| compound | symmetry | system | theory | remark | result |
|---|---|---|---|---|---|
| bare W(110) | - | reaction Mo(C6H6)2 → C12H11Mo* + H* (by C-H scission) at a full inhibitor layer of bis(dimethylamino)dimethylsilane (bound by SiMe2(NMe2)2 → SiC4H12N* + C2H6N*; 1.3 per nm²), less one molecule per cell,, 1.48 nm² cell, gas at 10 Pa | transition-state theory on optB88-vdW//r2SCAN+rVV10 | not checked against measurements; with estimated vibrations | Arrhenius activation energy of the reaction from the adsorbed state at 250 °C 0.34 eV; log10 of the first-order rate constant for reaction of the adsorbed species, in s⁻¹, at 250 °C 9.9; log10 of the reverse rate constant in s⁻¹ at 250 °C 7.5 |
| the gas-phase dissociative ionization e⁻ + Zn(allyl)2 → Zn(allyl)⁺ + allyl + 2 e⁻ | - | - | CCSD(T)//ωB97X-D3(BJ) | not checked against measurements | minimum energy thermochemically required for the reaction at 0 K 9.46 eV |
| silicon–lanthanum neutral-atom pair in isolation | - | state: lowest found, ratio: interaction energy / unscreened nuclear repulsion energy | scalar-relativistic r2SCAN | not checked against measurements; r2SCAN's free La atom has a configuration that isn't the lowest in CCSD(T) | screening function at r = 1.6 Å 0.00160; screening function at r = 1.8 Å 0.000470; screening function at r = 2 Å -0.000165; screening function at r = 2.2 Å -0.000498 |
| the gas-phase reaction Hf(CH3)2Cp2 + Si(OH)(CH3)(OSiH3)2 → Hf(OSi(CH3)(OSiH3)2)(CH3)Cp2 + CH4 | - | second reactant: a molecular model of a silanol beside a methyl; surface modeled: a low-k organosilicate | ωB97X-D3(BJ) | - | reacting Hf-C bond length in reactant 1 2.25 Å; Mayer bond order (MBO) of the reactive Hf–C bond in the first reactant 1.07; q<sub>Hirshfeld</sub>(Hf) in the first reactant 0.53 e; H–O bond length (reacting bond, second reactant) 0.96 Å; MBO of the reacting H–O bond in reactant 2 0.93 |
| Ru_6 cluster on a 1T-PtSe<sub>2</sub> monolayer | - | most favorable adsorption geometry found, cluster unreacted with the surface | HSE06+D3(BJ)//r2SCAN+rVV10 | the same calculation in r2SCAN+rVV10 missed its lab check; rests on an intact structure that is metastable against reacting with the surface; the program warned about an electronic state | E<sub>b</sub> = [n E<sub>adatom</sub>/slab − E<sub>cluster</sub>/slab − (n − 1) E<sub>slab</sub>]/n 0.85 eV; cohesive energy per atom of the adsorbed cluster, including its bonding to the surface, vs. free atoms (positive = bound) 3.57 eV; energy to split into supported clusters of 4 and 2 atoms 2.66 eV |
| the gas-phase reaction MoOF4 + SiH3NHSiH3 → Mo(N(SiH3)2)(OH)F4 | - | second reactant: a molecular model of an imide bridge; surface modeled: silicon nitride | transition-state theory with Eckart tunneling on PBE0-D3(BJ)//ωB97X-D3(BJ) | not checked against measurements | log10(k<sub>∞</sub>/cm³ molecule⁻¹ s⁻¹) at 100 °C -35.0; log10(k<sub>∞</sub>/cm³ molecule⁻¹ s⁻¹) at 200 °C -30.9; log10(k<sub>∞</sub>/cm³ molecule⁻¹ s⁻¹) at 300 °C -28.2; log10(k<sub>∞</sub>/cm³ molecule⁻¹ s⁻¹) at 400 °C -26.2 |
| a-InGaO (In:Ga = 1:1) | - | In atom (bonded to 6 O at 2.00 to 2.40 Å), quenched structure 4, no defects | LAK on r2SCAN geometries | such values missed their lab check, which had only other elements; a learned potential made the glass | ¹¹⁵In quadrupolar coupling constant C_Q -382 MHz |
| interstitial Ru in amorphous LaAlO<sub>3</sub> | - | defect charge +3, energetically preferred site of each cell, arithmetic mean over cells | DFT (r2SCAN) | a learned potential made the glass | atoms-in-molecules (AIM) charge on Ru 1.42 e; M<sub>tot</sub> 3 Bohr magnetons |
| CH3CH2CH2CH2 adsorbed on Sc/Si-terminated ScSi(010) (axes c < a < b) | - | - | RPBE//rev-vdW-DF2 | the same calculation in rev-vdW-DF2 missed its lab check | energy of formation from CH<sub>4</sub>(g) and H<sub>2</sub>(g) 2.90 eV |
| rhombohedral GaInZnO<sub>4</sub> | R3m | W replacing Ga | DFT (r2SCAN) | - | QTAIM charge of the W atom with the defect in the +3 charge state 3.05 e; QTAIM charge of the W atom with the defect in the +2 charge state 2.73 e |
| SiO<sub>2</sub>(101) (α-cristobalite, 4.9 single silanols/nm²) | - | band of the Si-O stretch of O bonded to Hf and Si (mixed with the Hf-O stretch of O bonded to Hf and Si; one mode per cell) at the reacting site before the step O-HfCl3* + H2S → O-HfCl2(SH)* + HCl (earlier: HfCl4 binds at O-H and loses Cl as HCl), lateral cell size 1.6 nm² | rev-vdW-DF2 | such values missed their lab check in r2SCAN+rVV10 | harmonic frequency 997 1/cm |
| α-Al<sub>2</sub>O<sub>3</sub> | - | C replacing O complexed with C replacing Al, defect charge of -1 | DFT (r2SCAN) | such values missed their lab check | initial-state O 1s core-level binding-energy shift relative to the perfect crystal, averaged over 2 atoms 1.9 Å from the defect center 1.20 eV; O 1s BE shift vs. the defect-free crystal in the initial-state approximation (single atom 2.7 Å from the defect centre, 3rd highest in value of 3 environments at this distance) -1.81 eV; oxygen 1s initial-state chemical shift in binding energy, referenced to the perfect lattice, for the atom with the 2nd highest value among 3 distinct kinds lying 2.7 Å from the centre of the defect -0.45 eV; initial-state O 1s core-level binding-energy shift relative to the perfect crystal (single atom 2.7 Å from the defect center, highest value among 3 inequivalent sites at that distance) -0.35 eV; initial-state O 1s core-level binding-energy shift relative to the perfect crystal (single atom 2.8 Å from the defect center, lower value of the 2 inequivalent sites at that distance) -1.68 eV; initial-state chemical shift of the oxygen 1s binding energy, referenced to the perfect lattice, for the atom with the higher value of 2 distinct kinds lying 2.8 Å from the centre of the defect -0.56 eV |
| the gas-phase reaction Fe(guan)2 → Fe(guan) + guan | - | guan: N,N'-diisopropyl-2-dimethylamidoguanidinato | a collision-limit estimate on PBE0-D3(BJ) | not checked against measurements; a ground state's spin is unsure | upper-limit estimate of log10(k<sub>∞</sub> / s⁻¹) at T = 200 °C -23.1; upper-limit estimate of log10(k<sub>∞</sub> / s⁻¹) at T = 300 °C -15.3; upper-limit estimate of log10(k<sub>∞</sub> / s⁻¹) at T = 400 °C -9.8 |
| polar Pca2₁ phase of HfO<sub>2</sub> with 12.5 cat.% Gd and compensating vacancies on 3.12% of O sites | - | biaxially strained (-2%) (001) film, one Hf<sub>28</sub>Gd<sub>4</sub>O<sub>62</sub> special quasi-random supercell, monodomain state, direction 1 the long axis and direction 3 the polar axis, with P measured from fluorite | DFT-PBEsol | not checked against measurements; functionals disagree widely | d<sub>33</sub>,eff of a clamped film along the film normal -1.03 pm/V |
| Pb on free-standing 1L h-BN with a V_B whose 3 under-coordinated rim atoms are replaced by O | - | - | RPBE on r2SCAN+rVV10 geometries | the same calculation in r2SCAN+rVV10 missed its lab check | adsorption energy at the most stable site, relative to the isolated atom (positive = bound) 0.02 eV; transition-state energy for penetration relative to the free atom 5.43 eV; energy change from an adatom on the pristine sheet to the most stable site -0.01 eV; transition-state energy of through-layer migration, adatom on the pristine layer as reference 5.45 eV |
| step Cu(CH<sub>3</sub>)* + H* ⟶ CH<sub>4</sub>* + Cu* on the Cu(111) slab | - | - | harmonic transition-state theory on r2SCAN+rVV10//rev-vdW-DF2 | the same calculation in rev-vdW-DF2 missed its lab check on barriers; the saddle is only one stage's, and another may be higher; DFT didn't follow the whole path | log10(k<sub>f</sub>/s⁻¹) at 200 °C, per site at unit coverages 4.8; log10(k<sub>f</sub>/s⁻¹) at 300 °C, per site at unit coverages 6.3; log10(k<sub>f</sub>/s⁻¹) at 400 °C, per site at unit coverages 7.3; log10 of the reverse rate constant in s⁻¹ at 300 °C, per site at unit coverages 2.3 |